compound, space group, theory, remark, formation energy [eV per atom]
Ca2Pd3Au, R-3m, r²SCAN+SOC, -, -0.8
WRu₂Ga, P4/mmm, r²SCAN, -, -0.2
Ag₄SiGeS₆, Cm, r²SCAN, -, -0.4
ZrWGe, P-62m, PET-OMAD-S (machine-learned potential), -, -0.5
RbAgCaH₄, I4mm, r²SCAN, -, 0.0
BaIrBr₆, R3̄m, SevenNet-0 (machine-learned potential), doubtful: it relaxed to a cell whose proportions differ from the given one's by over 8%, -1.1
V4GaSn, P4/mmm, GGA-PBEsol, -, -0.2
Hf₂TaVC₄, I4/mmm, rMS-RPBEl, doubtful: it includes the strain energy of another functional's geometry, -0.7
IrPdSi₂, Pmc2₁, PET-OMat-S (machine-learned potential), -, -0.6
LaCrSi₂, Cmcm, HSE, not the ground state, -0.6
Ti4Pt3Cu, Pmmm, HSE, -, -0.7
Au₂ZnSiTe₄, I4̄, PET-OMat-S (machine-learned potential), -, -0.1
BaCu₂, P6/mmm, optB88-vdW, -, -0.1
BaCaScNbO₆, F4̄3m, GGA-PBEsol, -, -3.1
ordered Ta₁.₅Nb₀.₅N, P3m1, r²SCAN, -, -0.9
Ti₂Ru₃AgAl₂, I4̄m2, GGA-PBEsol, -, -0.6